| formula | symmetry | case | method | remark | result |
|---|---|---|---|---|---|
| rutile O2Sn | - | N substitutional on O (NO), charge +1, spin 1, about Cs symmetry, nucleus: Sn with 6 O at 2.05 to 2.10 Å, 4.83 Å from the atom with the most spin | r2SCAN on HSE06 geometries | this charge is never the stable one; the isotropic part lacks core polarization | a_iso(¹¹⁹Sn) 25.6 MHz; axial hyperfine parameter b(¹¹⁹Sn) in A∥ = a + 2b -0.46 MHz |
| LaRhIn | P-62m | r2SCAN structure | PBEsol + Boltzmann transport with a constant mean free path | the same calculation in r2SCAN missed its lab check; a component's sign depends on the scattering that is assumed | ordinary Hall coefficient R0 at 295 K in a weak field parallel to a (negative for electron-like carriers) -1.44 ×10⁻¹⁰ m³/C; ordinary Hall resistivity per unit field ρH/B at 295 K for weak B along c (negative for electron-like conduction) 1.73 ×10⁻¹⁰ m³/C; direction-averaged initial slope dρ_H/dB of the ordinary Hall resistivity at 295 K (negative if electron-like) -0.381 ×10⁻¹⁰ m³/C |